Calculated properties

Calculations on a thin film exposing the (001) face of calcium monosilicide (about 8 Å thick, with strontium in place of the outermost calcium) with DFT-PBE yield a nearest-neighbor distance averaged over all atoms of 2.754 Å, a thickness excluding van der Waals radii of 6.649 Å and a distance from a substituent to the closest unsubstituted atom of the slab of 3.162 Å.

With SevenNet-l3i5 (machine-learned potential), we obtain for a (11-20) slab of FeCoSi4 (iron cobalt silicide) in R-3m (3.8 Å slab) a surface energy σ of 1.8 J m-2.

With DFT-PBE, we obtain for a (010) slab of RuCoCuAl3 intermetallic in Amm2 (4.1 Å slab) a surface energy σ of 1.8 J m-2.

With HSE06@PBE, we obtain for a nanosheet of CdSnS2 (cadmium tin sulfide) in R3m (2-layer-thick film) (remark: doubtful) an electron affinity χ of 4.5 eV.

Calculations on ordered W0.5Mo0.5Te2 in Pmmn with rVV10 yield a mean atomic volume of 27 Å3/atom.

With DFT-PBE, we obtain for TiW intermetallic in Cmmm a heat of formation of 0.0 eV per atom.

Calculations on cubic cadmium fluoride(111) (12.5 Å slab) with HSE06@PBE yield an ionisation energy of 9.9 eV. Experiment gives CdF2 (Fm-3m) an ionisation energy of 11.7 eV (photoemission threshold, Ar-sputtered and annealed surface, UPS).

With DFT-r2SCAN, we obtain for InAlAsSb in P3m1 a heat of formation of -0.3 eV per atom.